Computed values

GGA-PBEsol predicts that HfTiNbN3 in #5 has a density of states N(E) averaged over approximately E_F ± 0.4 eV of 0.373 states/eV per atom.
LDA predicts that Hf4C3N in #221 has a density of states N(E) averaged over approximately E_F ± 0.4 eV of 0.196 states/eV per atom.
SCAN gives P-site Te in Cu2HfP2 in #164 (substitution level 1/12) a density of states N(E) averaged over approximately E_F ± 0.4 eV of 0.174 states/eV per atom.
GFN1-xTB (tight binding) gives NbWS3Se in #156 a density of states N(E) averaged over approximately E_F ± 0.4 eV of 0.531 states/eV per atom.
LDA gives the (11-20) surface of alpha-Zr in P63/mmc (6.4 Å film) (remark: doubtful: the cells may differ in a second way, such as a distortion that only some of them made, so their differences needn't come from the stated change) a density of states N(E) averaged over approximately E_F ± 0.4 eV of 1.436 states/eV per atom.
r²SCAN predicts that Mg-site In (16-fold site) in Mg16ScAl12 in #217 (substitution level 1/16) has a density of states N(E) averaged over approximately E_F ± 0.4 eV of 0.373 states/eV per atom.
GGA-PBE predicts that Cu substituting for Ir in Ir2AlSi2 in P-3m1 (8.33% Cu) has a density of states N(E) averaged over approximately E_F ± 0.4 eV of 0.178 states/eV per atom.
GGA-PBEsol predicts that Ti2WSi5Ge in #5 has a density of states N(E) averaged over approximately E_F ± 0.4 eV of 0.309 states/eV per atom and a mixing enthalpy with respect to C222 Ti2WGe6 and C222 Ti2WSi6 of 14.85 meV/atom.
r²SCAN gives ThIrGa in #157 a density of states N(E) averaged over approximately E_F ± 0.4 eV of 0.593 states/eV per atom.
GGA-PBEsol gives Pt3Sn in R-3m a density of states N(E) averaged over approximately E_F ± 0.4 eV of 0.313 states/eV per atom.
r²SCAN predicts that NiFe2Co in #187 has a density of states N(E) averaged over approximately E_F ± 0.4 eV of 1.014 states/eV per atom, a spin polarization near the Fermi level of -73.03 % and a largest single-site spin moment (m_max) of 2.773 Bohr magnetons.
r²SCAN predicts that a Pb substitutional in α-Ga (+2.4% equibiaxial strain parallel to (100), Pb doping level 25%) has a density of states N(E) averaged over approximately E_F ± 0.4 eV of 0.328 states/eV per atom.
AM05 gives MoAl5 in #167 a density of states N(E) averaged over approximately E_F ± 0.4 eV of 0.253 states/eV per atom.
GGA-PBE predicts that Br substituting for S (3-fold site) in Mo6SnS8 in R-3 (1 in 16) (remark: doubtful) has a density of states N(E) averaged over approximately E_F ± 0.4 eV of 0.412 states/eV per atom.
GGA-PBEsol predicts that Mo-site Sb in NbMoN2 in #25 (with 12.5% antimony) has a density of states N(E) averaged over approximately E_F ± 0.4 eV of 0.359 states/eV per atom.
GGA-PBEsol predicts that vanadium-site Bi (site 2 of 2) in TiV3O8 in #12 (substitution level 1/9) has a density of states N(E) averaged over approximately E_F ± 0.4 eV of 0.402 states/eV per atom, a spin polarization near the Fermi level of 80.17 %, a M_tot per cell of 7 Bohr magnetons and a largest single-site spin moment (m_max) of 0.796 Bohr magnetons.
r²SCAN predicts that HfNi4P2 in #136 has a density of states N(E) averaged over approximately E_F ± 0.4 eV of 0.647 states/eV per atom.
vdW-DF2 predicts that Ti4Mo4C5 in #8 has a density of states N(E) averaged over approximately E_F ± 0.4 eV of 0.545 states/eV per atom.
GGA-PBEsol predicts that TiCo in Pm-3m has a density of states N(E) averaged over approximately E_F ± 0.4 eV of 1.073 states/eV per atom, a spin polarization near the Fermi level of 14.04 % and a largest single-site spin moment (m_max) of 0.676 Bohr magnetons.
r²SCAN gives a neutral Al-on-Zr antisite defect (site 3 of 3) in Zr10Al6O in #162 (34 atoms per supercell) a density of states N(E) averaged over approximately E_F ± 0.4 eV of 0.749 states/eV per atom.
LAK predicts that a neutral Si-on-C antisite defect in Ge3Si2C in #156 (24 atoms per supercell) has a density of states N(E) averaged over approximately E_F ± 0.4 eV of 0.083 states/eV per atom.
LDA predicts that Ni-site Cu in YNi2Si2 in #139 (with 10% copper) has a density of states N(E) averaged over approximately E_F ± 0.4 eV of 0.539 states/eV per atom.
GGA-PBE predicts that a neutral Si vacancy (site 3 of 5) in Co2Ni2Si7Ge in Fmm2 (24-atom cell) has a density of states N(E) averaged over approximately E_F ± 0.4 eV of 0.339 states/eV per atom.
LDA gives Ti5CN4 in #87 a density of states N(E) averaged over approximately E_F ± 0.4 eV of 0.385 states/eV per atom.